DFT results

product-side complex in the gas-phase protolytic ligand exchange RuF₅ + H₂O₂ → Ru(OOH)F₄ + HF, multiplicity = 4
functional: ωB97M-V//ωB97X-D3(BJ)
remark: not checked against measurements
ΔH_298 with respect to the isolated reactants: -132.6 kJ mol⁻¹

cubic ordered Mg$_{0.25}$Zn$_{0.75}$Se (P$\bar{4}$3m), substitutional tungsten impurity at the zinc site, atomically ordered alloy
functional: DD-RSH-CAM
shortest W–Se separation, defect charge -1: 2.53 angstrom
W off-site displacement, q = -1: 0.44 angstrom